With HSE06, we obtain for cesium tetrachloroaurate (#15) an average distance between Cs and its 10 nearest neighbours of 3.718 Å.